Computed values

Formula & Space group & System & Functional & Result \\
\hline
In2BiSbO8 & Immm & - & RPA@r2SCAN & E_f -1.50 eV/atom \\
FePt3Ni4 & Immm, orthorhombic & (010)-oriented surface, 5.6 Å thick film & SevenNet-0 (machine-learned potential) & γ_surf 1.87 J/m² \\